Compound; Symmetry; Functional; Formation energy [eV/atom]
BaBeO2; R-3c, No. 167; r2SCAN; -2.91
Lu2MnMo2O12; Pbcn, No. 60; r2SCAN; -2.48
Bi2SeS2; R-3m, No. 166; r2SCAN+rVV10; -0.41
AcCo2Si2; I4/mmm; r2SCAN; -0.56
ordered ScAs0.5P0.5; R-3m, No. 166; PBEsol; -1.49
Na2Mo3Te4; P-1, No. 2; r2SCAN; -0.54
Zr4NbHgCdTlB8; P3m1, No. 156; r2SCAN; -0.76
HfTe2; R-3m, No. 166; r2SCAN+rVV10; -0.97
Ti3W2C4N; R-3m; r2SCAN; -0.85
Sr2LaCuNi2Mo2O12; P21, No. 4; r2SCAN+U; -2.25
PtSi2; Fm-3m; PBEsol; -0.51
K3MoO5; P4/nmm; HSE06; -1.81
Mg3(BO3)2; Pnnm, No. 58; HSE06; -2.76
Mg16Al13; I-43m; r2SCAN; 0.00
Bi24V2O41; C2, No. 5; r2SCAN; -1.45
Li2Al2VO5; P-1, No. 2; r2SCAN; -2.78